Co3NiCu8 in P-3m1; EAM (force field) (remark: without LO-TO splitting); highest zone-center phonon 293 cm⁻¹
IrIn6 in P4/mmm; DFT-r2SCAN (remark: without LO-TO splitting); highest zone-center phonon 158 cm⁻¹
VSbO5 in P4/nmm; PBEsol+U+D3(BJ)-ATM (remark: doubtful: it relaxed to a cell whose proportions differ from the given one's by over 8%; without LO-TO splitting); highest zone-center phonon 951 cm⁻¹
W3S2Se4 in P3m1; r2SCAN+rVV10 (remark: without LO-TO splitting); highest zone-center phonon 369 cm⁻¹